## initially bare InP(110), after adsorbing 2.7 I per nm², reaction I(g) → I(surface), 1.47 nm² cell
r2SCAN+rVV10 results
remark: this method missed its lab check on metals; a rebuilt layer, which a real surface needn't reach
coverage-averaged reaction energy, 0 → this coverage: -2.49 eV

## bare Ir(111), C atom (bonded to 2 C and Co, and to Ir of the surface) of intact adsorbed dicobalt hexacarbonyl tert-butylacetylene, coverage 0.63 per nm²
r2SCAN ΔSCF on r2SCAN+rVV10 geometries results
remark: its lab check passed, but had no case like this; partly dissociated, with a bond stretched by over 18%; at best metastable, as a reacted form is lower
C 1s core-level binding energy (CLBE, Fermi-level reference, aligned to one measured peak): 283.63 eV

## bare wurtzite ZnO(10-10), reaction BCl3 → BCl2* + Cl* (dissociative adsorption), 1.34 nm² cell
r2SCAN+rVV10 results
TS bond length of the new B-O bond: 1.38 Å
TS bond length of the new Cl-Zn bond: 2.31 Å
TS bond length of the scissile B-Cl bond: 2.27 Å

## CH3CH(CH2)CH3 adsorbed on Al-terminated D023-ZrAl3(110)
RPBE//rev-vdW-DF2 results
remark: the same calculation in rev-vdW-DF2 missed its lab check
ΔE<sub>form</sub> (ref. CH<sub>4</sub>(g) and H<sub>2</sub>(g)): 3.08 eV

## polar orthorhombic HfO<sub>2</sub> (space group No. 29), C incorporated on the O sublattice next to Y incorporated on the Hf sublattice, charge 0, spin 1/2, on the O site with 4 Hf at a mean 2.18 Å, about C1 symmetry, nucleus: C with 1 O at 1.44 Å, 3 Hf at 2.21 to 2.38 Å and 1 Y at 2.59 Å, part of the defect and with the most spin
DD-PBE0 on HSE06 geometries results
remark: the electron may be partly the host's own
¹³C Fermi contact term a: 56.9 MHz
¹³C anisotropic hyperfine parameter b (A∥ = a + 2b): 64.1 MHz
integrated spin magnetization in the atom's Voronoi volume: 0.656 electrons

## reaction Ni(CH2CHCH2)(Cp)* → Ni(CH2CHCH)(Cp)* + H* on Ni/Si-terminated NiSi(111) precovered with 2.6 N(CH3)2 per nm², cell cross-section 1.16 nm^2
r2SCAN+rVV10//rev-vdW-DF2 results
remark: the same calculation in rev-vdW-DF2 missed its lab check on clean surfaces' barriers; the layer rearranges into a higher form than its reference, and a lower one may exist; the barrier may be too low, as DFT didn't follow the whole path; any barrier to entering the layer is left out
transition-state energy relative to the gas-phase reactant: -0.16 eV

## CaF2 (space group Fm-3m), Li migration by the vacancy mechanism, path: the lowest for long-range travel, on Ca's site, paired with a vacancy of Ca, charge -3
r²SCAN results
remark: the pair may not be bound; not checked against measurements
migration energy: 1.74 eV
activation volume for migration (positive when the barrier increases with pressure): 7.6 Å^3
lowest slope of migration energy vs. tensile biaxial strain in the (001) plane among hop orientations: -155 meV/%
strain derivative of the migration barrier for biaxial strain in the (001) plane (tensile positive), maximum over orientations: 50 meV/%
minimum strain derivative of the migration barrier over orientations, uniaxial stress along [110] (tensile strain positive): -65 meV/%
max. dE_m/dε over orientations (uniaxial stress ∥ [110], tensile ε > 0): 60 meV/%

## an adlayer of atomic O on Al/Cu-terminated θ-CuAl2(101), 1.41 nm² cell
RPBE//rev-vdW-DF2 results
remark: not checked against measurements; the surface itself rearranges; at best metastable in rev-vdW-DF2; may be far too high, as forms that rebuild the surface were set aside; the thin slab's top layer has slid
integral formation energy per adsorbate at 14.9 nm⁻², referred to gaseous O<sub>2</sub>: -3.70 eV

## free-standing MoSi<sub>2</sub>N<sub>4</sub> monolayer with an Si adatom
r2SCAN+rVV10 results
remark: such values missed their lab check
E(0/+) - E<sub>VBM</sub>: 0.37 eV
E<sub>CBM</sub> - E(0/+): 1.53 eV
defect level ε(+1/0) with respect to the vacuum level: -5.10 eV
E(−/0) - E<sub>VBM</sub>: 2.03 eV
E<sub>CBM</sub> - E(−/0): -0.13 eV
defect level ε(0/-1) with respect to the vacuum level: -3.44 eV

## reaction of Pt(NH<sub>2</sub>)<sub>3</sub>F<sub>3</sub> with NH<sub>3</sub> to form Pt(NH<sub>2</sub>)<sub>4</sub>F<sub>2</sub> and HF in the gas phase
ωB97X-D3(BJ) results
remark: spin-contaminated
length of the new platinum–nitrogen bond in the first reaction product: 1.98 Å
MBO(Pt–N) for the new bond in the first product: 0.82
charge on Pt in the first product from Hirshfeld population analysis: 0.75 e

## a-InGaO (In:Ga = 1:2), O atom (bonded to 2 In and 1 Ga; 3.97 Å from the defect) at interstitial H (charge +1; as a hydroxyl; nearest metals Ga at 2.5 Å, In at 2.6 Å, Ga at 2.6 Å, In at 2.7 Å and In at 2.9 Å)
HSE06 on r2SCAN geometries results
remark: such values missed their lab check; a learned potential made the glass
oxygen-17 quadrupolar coupling C_Q: 3.74 MHz

## fluorinated rutile SnO<sub>2</sub>(110) surface with F coverage of 9.3 nm⁻², ligand transfer F* + AlCl2(CH3) → Cl* + AlFCl(CH3), which hands Cl to a top Sn atom (originally bonded to 5 O and 1 F), 1.29 nm^2 surface supercell
ωB97M-V//r2SCAN+rVV10 results
remark: not checked against measurements; sensitive to the slab's thickness
E<sub>rxn</sub> for the most stable form of the surface found, isolated reactants to isolated products: -0.53 eV

## Al(CH3CH(CH2)CH3)3 adsorbed on Al/Ni-terminated NiAl(110) precovered with 1.2 iPr-amd per nm², 1.64 nm² cell, iPr-amd: N,N'-diisopropylacetamidinate
RPBE//rev-vdW-DF2 results
remark: a rough estimate, and no saddle; the path's top lies elsewhere
energy barrier for the molecule to penetrate the adlayer, relative to the gas phase: 5.32 eV

## GaN(0001) with 75% of a monolayer of Cl, counted per top Ga atom, one impact of a neutral 25 eV Ar atom, normal incidence at 0 K, aimed 0.1 Å off the highest Ga, the path missing an Cl 1.8 Å above the top by 1.78 Å and a second Cl 1.8 Å above the top by 1.85 Å
r²SCAN results
remark: not checked against measurements; one trajectory, not a mean
energy of the relaxed post-impact slab and all outgoing species at rest, relative to the initial slab plus the isolated projectile: 3.54 eV

## MoSi<sub>2</sub> (space group No. 139), Nb incorporated on the Si sublattice
PBEsol on r2SCAN geometries results
remark: not checked against measurements; may not be converged with the cell's size
Nb impurity formation energy, referenced to bulk Nb and bulk Si: 2.70 eV

## a-InGaO (In:Ga = 1:5), O atom (bonded to 3 Ga; 3.04 Å from the defect) at an O vacancy (charge +2; the missing O was bonded to 3 Ga; nearest metals Ga at 1.9 Å, Ga at 1.9 Å, Ga at 2.0 Å, Ga at 3.5 Å and Ga at 3.6 Å)
LAK on r2SCAN geometries results
remark: such values missed their lab check; a learned potential made the glass
oxygen-17 quadrupolar coupling C_Q: 4.20 MHz

## reaction of H<sub>3</sub>O⁺(aq) with the SiGe model cluster SiH<sub>2</sub>(OH)-GeH<sub>3</sub> that hydrolyzes the Si–Ge bond, 3 additional explicit water molecules, 1 M etchant, direct pathway without adduct formation
ωB97M-V/C-PCM//B3LYP-D4 results
remark: this method missed its lab check; probably too high, as the hydronium must stay beside the bond; ωB97M-V's barriers for Ge and SiGe are far above those from measured etch rates
free energy of activation ΔG<sub>act</sub> (25 °C, max. rise from reactants or any prior minimum): 148.0 kJ mol⁻¹
log10 of the per-bond transition state theory rate in s⁻¹ at 25 °C in 1 M etchant: -13.1

## AlN, Ga incorporated on the Al sublattice next to a N vacancy, charge 0, spin 1/2, about C1 symmetry, nucleus: Ga with 3 N at 1.97 to 2.00 Å, part of the defect and with the most spin
r2SCAN on HSE06 geometries results
remark: the isotropic part lacks core polarization; in a test radical the isotropic part was over 25% off the all-electron value
Fermi contact term for ⁶⁹Ga: 2045 MHz
anisotropic part (A∥ − a<sub>iso</sub>)/2 of the ⁶⁹Ga hyperfine interaction: 56.6 MHz

## diffusion of the pair of substitutional Ti and a vacancy on Al sites in bulk CsCl-type RhAl
RPBE results
remark: not checked against measurements
E<sub>m</sub>: 2.62 eV

## gaseous Si(OH)2(OEt), name: ethoxodihydroxosilicon
G0W0@ωB97X-D3(BJ)//ωB97X-D3(BJ) results
remark: not checked against measurements
BE of occupied level 7 (levels counted from the highest, degeneracies grouped): 13.3 eV
BE of occupied level 8 (levels counted from the highest, degeneracies grouped): 13.7 eV
BE of occupied level 9 (levels counted from the highest, degeneracies grouped): 13.8 eV
BE of occupied level 10 (levels counted from the highest, degeneracies grouped): 14.0 eV
BE of occupied level 11 (levels counted from the highest, degeneracies grouped): 14.7 eV
BE of occupied level 12 (levels counted from the highest, degeneracies grouped): 14.7 eV

## a-InZnO (In:Zn = 1:5), Zn atom (bonded to 4 O; 3.68 Å from the defect) at an O vacancy holding one H (charge -1; as H on metal; the missing O was bonded to 1 In and 3 Zn; nearest metals Zn at 1.9 Å, Zn at 2.0 Å, Zn at 2.1 Å, In at 2.6 Å and Zn at 3.1 Å)
r²SCAN results
remark: such values missed their lab check; a learned potential made the glass; metals trap two of the electrons, and in HSE06 such forms are almost never as stable as charge +1
zinc-67 quadrupolar coupling C_Q: -10.4 MHz
quadrupole asymmetry parameter η: 0.82

## Mo(110) covered by half a monolayer of O in 3-fold hollow sites with (2×1) periodicity, gain peak (mostly the C-H stretch of CH3 bonded to N; the lower in wavenumber of 2 such) in the infrared difference spectrum (after less before, reacting groups only, field normal to the surface, 20 cm-1 line width) of the step SiMe3(NMe2) → SiMe3* + NMe2*, supercell cross-section 1.1 nm²
r2SCAN+rVV10 results
remark: such values missed their lab check in r2SCAN+rVV10; the product may have lower forms
harmonic vibrational wavenumber ν̃: 2809 cm^-1

## reaction Pt(CH3)2(CO)2* → Pt(CH3)2(CO)* + CO* on Si-terminated PtSi(011) (axes b < a < c) precovered with 15.8 Si per nm², cell cross-section 1.58 nm^2
rev-vdW-DF2 results
remark: this method missed its lab check on clean surfaces' barriers; the surface itself rearranges; the search may have missed a lower arrangement of the layer
activation barrier relative to the adsorbed reactant: 0.50 eV
transition-state energy relative to the gas-phase reactant: -0.59 eV
change in transition-state energy from the clean surface, with both energies relative to the gas: 0.24 eV

## SiO<sub>2</sub> on a 4H-SiC(1-100) substrate, C atom (bonded to 4 Si at 1.84 to 1.92 Å; 3.1 Å from the defect's centre; 1.9 Å into the 4H-SiC from the interface) at a C vacancy (charge +2; 3.7 Å into the 4H-SiC from the interface) in a stack
r2SCAN ΔSCF on HSE06 geometries results
remark: atoms' shifts narrowly missed their lab check; one small model of the interface
C 1s binding energy shift with respect to the average in the interior of defect-free 4H-SiC: 1.21 eV

## beta-Ga<sub>2</sub>O<sub>3</sub>, Os incorporated on the Ga sublattice, charge +1, spin 1, on the Ga site with 6 O at a mean 2.00 Å, about Cs symmetry, nucleus: O with 2 Ga at 1.88 Å and 1 Os at 1.96 Å, 1.96 Å from the atom with the most spin
HSE06 results
Fermi contact hyperfine coupling a<sub>iso</sub> of ¹⁷O: -3.38 MHz
anisotropic ¹⁷O hyperfine coupling constant b (A∥ = a + 2b): -6.27 MHz
electric quadrupole interaction constant eQV_zz/h of O-17: 6.20 MHz
η: 0.25
integrated spin magnetization in the atom's Voronoi volume: 0.134 electrons
net s-electron spin within the atom's projector augmented-wave sphere: 0.001 electrons

## amorphous SiOCN with 11% H (modelled as Si40O40N18C10H14), reaction Si-C + HCl → Si-Cl + H-C of one molecule with one Si-C bond, at one 1.98 Å bond picked for a low product, with the attacked Si bonded to 2 O, 1 N and 1 C, and the leaving C to 2 H and 2 Si at angles of 97°, 109° and 140° to the bond
r2SCAN on r2SCAN+rVV10 geometries results
remark: the same calculation in r2SCAN+rVV10 missed its lab check on reaction energies; the glass is a bond-switching model
energy of reaction from the separated gas molecule and glass, negative when energetically favored: -2.50 eV

## SiH<sub>3</sub>N(CH<sub>3</sub>)<sub>2</sub>* dissociation to N(CH<sub>3</sub>)<sub>2</sub>* and SiH<sub>3</sub>* on the Si-terminated TaSi<sub>2</sub>(10-12) surface at a precoverage of 17.7 Ta nm⁻², cell cross-section 1.53 nm^2
rev-vdW-DF2 results
remark: this method missed its lab check on clean surfaces' barriers; the layer has a lower arrangement that the search missed; further bonds break past the saddle
transition-state energy relative to the gas-phase reactant: -3.38 eV

## the aqueous cleavage of the Si-Si bond of Si(SiH3)2F-SiH3 (a cluster model of silicon) by OH⁻ with N(CH3)4⁺, 3 further explicit waters, etchant at 1 mol/L, its parts already together, associative path
ωB97M-V/SMD//B3LYP-D4 results
remark: this method missed its lab check
ΔE<sub>elec</sub> of the reactant complex vs. separated reactants: -45.2 kJ mol⁻¹
electronic energy of INT (adduct) relative to infinitely separated reactants: -89.6 kJ mol⁻¹
ΔE<sub>TS2</sub> vs. isolated reactants, Si-Si scission + H transfer: -51.0 kJ mol⁻¹
electronic energy of the product complex relative to the isolated reactants: -169.0 kJ mol⁻¹

## H-covered diamond(001)-2×1, neutral Si atom on C's site, periodic surface cell, 1.01 nm²
r2SCAN+rVV10 results
mean Si–host bond length in the ninth atomic layer: 1.72 Å

## GaAs, Ta incorporated on the Ga sublattice, charge +1, spin 1/2, about D2d symmetry, nucleus: Ga with 4 As at 2.45 Å, 8.02 Å from the atom with the most spin, mean of 8 alike
PBEsol on HSE06 geometries results
integrated spin magnetization in the atom's Voronoi volume: 0.002 electrons

## bare WC(0001), ending in W, ordered monolayer of the amine C12H27N (R-NH2 → RNH2*, R = dodecyl), 2-molecule cell, 3.9 molecules/nm²
rev-vdW-DF2 results
no. of gauche bonds in tails: 0 per cell
mean number of surface anchoring bonds: 1 per molecule
bond length ⟨r(N_mol–W_surf)⟩: 2.33 Å

## monoclinic ZrO<sub>2</sub>, Mg incorporated on the Zr sublattice next to an O vacancy, charge +1, spin 1/2, on the O site with 3 Zr at a mean 2.09 Å, about C1 symmetry, nucleus: Zr with 7 O at 2.04 to 2.28 Å, 4.64 Å from the atom with the most spin
r2SCAN on HSE06 geometries results
remark: this charge is never the stable one
e²qQ/h (⁹¹Zr): -24.3 MHz
integrated spin magnetization in the atom's Voronoi volume: 0.002 electrons